DFT-r2SCAN run on Sr2MgZrS5 in Cmc21 finished: frequency ω of the strongest infrared-active mode = 221 cm^-1, infrared intensity IIR of the strongest IR-active phonon = 1131 km/mol, total intensity of the IR-active modes = 4946 km/mol, highest LO frequency of the IR-active modes = 433 cm^-1
DFT-r2SCAN run on PtS in P42/mmc finished: frequency ω of the strongest infrared-active mode = 109 cm^-1, infrared intensity IIR of the strongest IR-active phonon = 20.6 km/mol, total intensity of the IR-active modes = 48.6 km/mol, highest LO frequency of the IR-active modes = 406 cm^-1
DFT-r2SCAN run on La2Ti2O7 (lanthanum dititanate) in Cmc21 finished: frequency ω of the strongest infrared-active mode = 211 cm^-1, infrared intensity IIR of the strongest IR-active phonon = 3209 km/mol, total intensity of the IR-active modes = 16005 km/mol, highest LO frequency of the IR-active modes = 832 cm^-1
DFT-r2SCAN run on orthorhombic zinc tin nitride in Pna21 finished: frequency ω of the strongest infrared-active mode = 438 cm^-1, infrared intensity IIR of the strongest IR-active phonon = 670 km/mol, total intensity of the IR-active modes = 3610 km/mol, highest LO frequency of the IR-active modes = 694 cm^-1
r2SCAN and HSE06 run on Li3SrMnN3 in R-3 finished: frequency ω of the strongest infrared-active mode = 726 cm^-1, infrared intensity IIR of the strongest IR-active phonon = 2685 km/mol, total intensity of the IR-active modes = 6547 km/mol, highest LO frequency of the IR-active modes = 835 cm^-1
DFT-r2SCAN run on Ba2Ag2SeSF2 in P4mm finished: frequency ω of the strongest infrared-active mode = 203 cm^-1, infrared intensity IIR of the strongest IR-active phonon = 510 km/mol, total intensity of the IR-active modes = 2088 km/mol, highest LO frequency of the IR-active modes = 345 cm^-1
DFT-r2SCAN run on Cs2MgFe(CN)6 (cesium magnesium ferrocyanide) in Fm-3m finished: frequency ω of the strongest infrared-active mode = 2127 cm^-1, infrared intensity IIR of the strongest IR-active phonon = 4272 km/mol, total intensity of the IR-active modes = 6274 km/mol, highest LO frequency of the IR-active modes = 2149 cm^-1
r2SCAN+rVV10 and r2SCAN run on Ba4SrTe5 in I4/mmm finished: frequency ω of the strongest infrared-active mode = 104 cm^-1, infrared intensity IIR of the strongest IR-active phonon = 631 km/mol, total intensity of the IR-active modes = 1449 km/mol, highest LO frequency of the IR-active modes = 151 cm^-1
DFT-r2SCAN run on SrScO(AsO4) in C2/c finished: frequency ω of the strongest infrared-active mode = 518 cm^-1, infrared intensity IIR of the strongest IR-active phonon = 1623 km/mol, total intensity of the IR-active modes = 6403 km/mol, highest LO frequency of the IR-active modes = 875 cm^-1
r2SCAN+rVV10 and r2SCAN run on spinel MgSc2Te4 finished: frequency ω of the strongest infrared-active mode = 174 cm^-1, infrared intensity IIR of the strongest IR-active phonon = 2004 km/mol, total intensity of the IR-active modes = 3186 km/mol, highest LO frequency of the IR-active modes = 276 cm^-1
r2SCAN and PBEsol+U run on inverse spinel nickel thioindate in Imma finished: frequency ω of the strongest infrared-active mode = 237 cm^-1, infrared intensity IIR of the strongest IR-active phonon = 489 km/mol, total intensity of the IR-active modes = 2364 km/mol, highest LO frequency of the IR-active modes = 367 cm^-1
DFT-r2SCAN run on LiYMo2O8 (lithium yttrium double molybdate) in P-1 finished: frequency ω of the strongest infrared-active mode = 671 cm^-1, infrared intensity IIR of the strongest IR-active phonon = 1583 km/mol, total intensity of the IR-active modes = 9279 km/mol, highest LO frequency of the IR-active modes = 991 cm^-1